First-principles data

[r²SCAN+rVV10] H-terminated Si(100)-(2×1) with one H per dimer atom, reaction Si-H* + BCl3 → Si-BCl2* + HCl (ligand exchange on a hydrogen-ended surface), lateral cell area of 1.18 nm² (remark: not checked against measurements): activation barrier (from the adsorbed state) = 1.45 eV, transition-state energy (relative to the separated reactants) = 1.20 eV, reverse barrier (from the adsorbed products) = 0.79 eV, overall barrier (largest rise from any state to a later one, desorption included) = 1.45 eV
[ωB97M-V//ωB97X-D3(BJ)] gaseous Mo(NMe2)⁻, anion of: (dimethylamido)molybdenum: ground-state spin multiplicity = 5
[B2GP-PLYP-D3(BJ)//ωB97X-D3(BJ)] I⁻ formation from gaseous YI3 by electron-induced ion-pair dissociation, leaving YI2⁺ (remark: not checked against measurements): thermochemical threshold energy at 0 K = 7.37 eV
[PBE0-D3(BJ)] gaseous NbF5(OH2): shortest Nb-F distance (centre to ligand) = 1.831 Å, longest Nb-F distance (centre to ligand) = 1.875 Å, Nb-O distance (centre to ligand) = 2.292 Å, intrinsic atomic orbital charge on the central Nb = 2.17 e, Bader charge on the central Nb = 3.15 e
[r2SCAN] In-Ga-Zn oxide (amorphous, 1:3:2 metal atomic ratio), O atom (bonded to 1 In and 2 Ga; to 2 In and 2 Ga without the defect; 3.23 Å from the defect) at an O vacancy (charge 0; the missing O was bonded to 2 In, 1 Ga and 1 Zn; nearest metals In at 1.8 Å, In at 1.9 Å, Ga at 2.2 Å, Zn at 2.5 Å and Ga at 3.6 Å) (remark: not checked against measurements; a learned potential made the glass; with the core hole its sign may differ): initial-state O 1s binding-energy shift (relative to its element's mean in the defect-free film) = -0.36 eV, initial-state O 1s binding-energy shift (relative to the same atom without the defect) = -0.51 eV
[r²SCAN with HSE06 band edges] rutile (TiO2), Mg in an interstitial position (Mg_i), dopant-favourable growth limit, μ_Mg − μ_Mg(elemental) = -2.63 eV (remark: a lower state may be missing; not checked against measurements): formation energy with Fermi level at valence band top (charge +2) = -4.40 eV, formation energy with Fermi level in mid gap = -1.02 eV
[scalar-relativistic r²SCAN] an isolated pair of neutral Mn and Pd atoms, lowest electronic state found, classical scattering by the repulsive part of the potential, by centre-of-mass energy (remark: not checked against measurements): momentum-transfer cross section (at 100 eV) = 3.85 Å², momentum-transfer cross section (at 300 eV) = 2.44 Å², momentum-transfer cross section (at 1000 eV) = 1.37 Å², momentum-transfer cross section (at 3000 eV) = 0.735 Å²
[r²SCAN+rVV10//rev-vdW-DF2] CH2CO adsorbate on Rh(111) (remark: the same calculation in rev-vdW-DF2 missed its lab check on binding energies; the slab's lower magnetic state isn't used): harmonic free energy of adsorption at 10 Pa (200 °C) = -0.73 eV, harmonic free energy of adsorption at 10 Pa (300 °C) = -0.46 eV, harmonic free energy of adsorption at 10 Pa (400 °C) = -0.19 eV
[r2SCAN] sulfur at a Σ = 7 (111) twist boundary in an fcc copper bicrystal, replacing Cu at the most compressed boundary site, coverage of one solute atom per 1.16 nm² (remark: this method missed its lab check): segregation energy from a substitutional site in bulk Cu (negative if bound) = -0.02 eV
[r²SCAN+rVV10] coherent rutile TiO2/HfO2 multilayer with periodic (100) stacking, 2 cation layers alternating with 2, unstressed Pc phase (remark: not checked against measurements): share of O in the valence band edge = 0.99, share of Ti in the conduction band edge = 0.91, share of O in the conduction band edge = 0.06
[r²SCAN+rVV10] AlMe3 adsorbed on bare NiAl(110), coverage 1.08 per nm², intact: net Bader charge on the adsorbate = -0.12 e, work function change on adsorption = -0.17 eV
[RPBE on rescaled r²SCAN geometries] TaN [P-6m2, #187], free-standing 0.99 nm diameter [10-10] nanowire, one 36-atom Ta18N18 unit per period, alternative magnetic configuration with atomic moments totaling 0.38 μB, the largest 0.37 μB: relative energy per 36-atom cell (above its spin state with moments of up to 0.37 μB that sum to 0.56 μB) = 0.010 eV
[BEEF-vdW on rescaled rev-vdW-DF2 geometries] subsurface interstitial P under the Ni-terminated δ-Ni2Si(100) surface, axes b < a < c, 1.9 P atoms/nm², most stable site up to 2.15 Å deep (remark: the same calculation in rev-vdW-DF2 missed its lab check on pure metals; the clean slab may be magnetic; a host atom moved far off its site): absorption energy (P taken from gaseous PH3 minus 3/2 H2, negative if exothermic) = -0.25 eV
[DD-PBE0 on HSE06 geometries] wurtzite GaN [P6_3mc, #186], B–vacancy defect pair (B_Ga–v_Ga), charge -1, spin 1, about C1 symmetry, nucleus: Ga with 4 N at 1.92 to 1.99 Å, 3.62 Å from the atom with the most spin (remark: the isotropic part lacks core polarization): isotropic ⁶⁹Ga hyperfine coupling a = -51.3 MHz, axial ⁶⁹Ga hyperfine coupling b (A∥ = a + 2b) = 0.51 MHz
[PBEsol ΔSCF on r²SCAN+rVV10 geometries] hydroxyl-covered (0001) face of alpha-Al2O3 bearing 15.3 bridged OH groups per square nanometre, surface Al atom (bonded to 5 O, and to F of the adsorbate; 1.3 Å below the adsorbate-free surface's top heavy atom) beside reacted PF5 (split into F4HOP (with OH from the slab, with no bond to the surface) and F (on Al)), coverage = 0.73/nm2 (remark: its lab check passed, but had no case like this; other products may be lower): core-level Al 2p3/2 binding-energy shift (relative to the substrate's own line) = 0.51 eV
[RPBE//r²SCAN+rVV10] originally adsorbate-free NiSi(010) (space group setting Pnma, shortest cell edge b) after an uptake of 3.5 H atoms/nm², A = 1.13 nm² per surface cell (remark: the starting surface has a lower form): work function = 4.69 eV, change in work function from the unmodified surface = 0.14 eV